Formula; Space group; Method; Result
MgAuIn; P-62m, No. 189; r²SCAN; "interband imaginary permittivity ε″ at 0.5 eV 129; interband imaginary permittivity ε″ at 0.75 eV 81; interband imaginary permittivity ε″ at 1 eV 50; interband imaginary permittivity ε″ at 1.25 eV 42; interband imaginary permittivity ε″ at 1.5 eV 29; interband imaginary permittivity ε″ at 2 eV 16"
Sc3Ag2Ga; P4/mmm, No. 123; r²SCAN; "interband imaginary permittivity ε″ at 3 eV 9.2; interband imaginary permittivity ε″ at 5 eV 7.9"
CuIn3; Pnma; r²SCAN; "interband imaginary permittivity ε″ at 3 eV 5.7; interband imaginary permittivity ε″ at 5 eV 2.4"
TiAl2Si; I4/mmm, No. 139; r²SCAN; "interband imaginary permittivity ε″ at 3 eV 26; interband imaginary permittivity ε″ at 5 eV 18"